Computed values

Formula & Functional & VBO (film − the substrate) [eV] & CBO (film − the substrate) [eV] \\
\hline
RbLaSe$_{2}$ (0001) (R-3m)/WSe$_{2}$ (0001) (P6$_{3}$/mmc) interface & r2SCAN+rVV10 with HSE06 band edges & 1.01 & 2.46 \\
AgInSe$_{2}$ (101) (I-42d)/SnO$_{2}$ (110) (P4$_{2}$/mnm) interface & r2SCAN+rVV10 with HSE06 band edges & 2.83 & 0.862 \\